First-principles data

| crystal | space group | functional | theoretical band gap [eV] |
|---|---|---|---|
| Co3As | Pm-3n | MS-PBEl | 0.00 |